Calculated properties

At the r²SCAN on r²SCAN+rVV10 geometries level, a surface Rh atom (bonded to 9 Rh, and to C of the adsorbate; 0.1 Å above the adsorbate-free surface's top heavy atom) beside intact adsorbed CoCp2 on bare Rh(111) (coverage 1.01 per nm²) (remark: partly dissociated, with a bond stretched by over 18%; includes a rearrangement of the slab) shows a Bader charge of Rh (ground state) of 0.07 e and a Bader charge of Rh (with the core hole, counting its charge) of -0.07 e.